DFT results

CaCuSeF (#129) was studied in r2SCAN, where its K/G equals 2.16, its speed of sound (longitudinal) equals 4.83 km/s, its transverse wave speed c_T equals 2.59 km/s, its average acoustic velocity equals 2.89 km/s, its Debye temperature θ_D equals 339 K and its minimum phonon thermal conductivity equals 0.86 W/(m K).
Mo2BC (#63) was studied in r2SCAN, where its DOS at the Fermi level equals 0.36 per eV per atom.
LaNiRhSn2 (#129) was studied in r2SCAN, where its density of states at the Fermi level with spin-orbit coupling equals 0.68 per eV per atom.
Within r²SCAN+rVV10 shifted to the HSE06 gap, AgGeH2F8 (#2) is found to have a direct-transition absorption onset at α = 1 × 10⁴ cm⁻¹ of 3.21 eV, a calculated absorption threshold measured from the band-gap energy of 0.12 eV, a direct-transition absorption onset at α = 10 × 10⁴ cm⁻¹ of 3.48 eV, an α at 589 nm (direct transitions only) of 0.00 per μm and a photovoltaic efficiency limit of a 0.5 μm film from direct optical transitions of 2.0 %.
Within r2SCAN, Ba3Au4Sn4 (#71) is found to have a worst-axis resistivity scaling figure of merit ρ_0 × λ of 60.1 ×10⁻¹⁶ Ω m².
HfAgAu2 (Fm-3m) was studied in r2SCAN, where its interband imaginary permittivity ε″ at 0.5 eV equals 123, its interband imaginary permittivity ε″ at 0.75 eV equals 49, its interband imaginary permittivity ε″ at 1 eV equals 25, its interband imaginary permittivity ε″ at 1.25 eV equals 16, its interband imaginary permittivity ε″ at 1.5 eV equals 12 and its interband imaginary permittivity ε″ at 2 eV equals 5.2.
Ba2InBi4 (#139) was studied in r²SCAN+rVV10, where its Ba 5d partial density of states at the Fermi level per eV per Ba atom equals 0.22, its In 5s partial density of states at the Fermi level per eV per In atom equals 0.044, its In 5p partial density of states at the Fermi level per eV per In atom equals 0.16, its Bi 6s partial density of states at the Fermi level per eV per Bi atom equals 0.031 and its Bi 6p partial density of states at the Fermi level per eV per Bi atom equals 0.51.
Within r2SCAN, Ti6CoP2 (#189) is found to have a plasma frequency of 2.06 eV, an rms Fermi velocity ⟨v_F²⟩^(1/2) of 2.08 ×10⁵ m/s, a figure of merit ρ_0λ of 26.7 ×10⁻¹⁶ Ω m², a minimum plasma frequency of 1.37 eV, a highest plasma frequency ω_p in any direction of 3.00 eV and a ρλ product along the best axis of 13.4 ×10⁻¹⁶ Ω m².
Within r²SCAN+SOC, RbCrO3Cl (#14) is found to have a valence-band spin-splitting energy of 0.00 meV, a valence-band spin-splitting strength α_v of 0.00 eV Å, a conduction-band spin splitting Δ_c of 0.00 meV and a conduction band spin splitting parameter α_c of 0.00 eV Å.
NiFe2Br6Cl2 (#147) was studied in r²SCAN+U+rVV10, where its electron effective mass in the ab plane equals 7.1 m_0 and its electron m* (∥ c) equals 38 m_0.
NHS7 (#62) was studied in r²SCAN+SOC, where its valence-band spin-splitting energy equals 0.00 meV, its valence-band spin-splitting strength α_v equals 0.00 eV Å, its conduction-band spin splitting Δ_c equals 0.00 meV and its conduction band spin splitting parameter α_c equals 0.00 eV Å.
Within r²SCAN+rVV10, C8H8N4O2 (#2) is found to have a calculated E_g of 3.0 eV.
Within r2SCAN, Zr3Ni6P5 (Pmmn) is found to have a cell volume per atom of 13 Å³ per atom.
Within r2SCAN, ordered Ba0.8Sr0.2S (#71) is found to have a r2SCAN band gap without spin-orbit coupling of 2.59 eV.
Within r²SCAN+rVV10, Na3Tl3SnI8 (#166) is found to have an average Bader volume of Na of 10.2 Å³, an average Bader volume of Tl of 33.5 Å³, an average Bader volume of Sn of 25.7 Å³ and an average Bader volume of I of 52.5 Å³.
Within r²SCAN+rVV10, ordered Cd0.5Zn0.5Te (#160) is found to have a bulk modulus B of 46 GPa.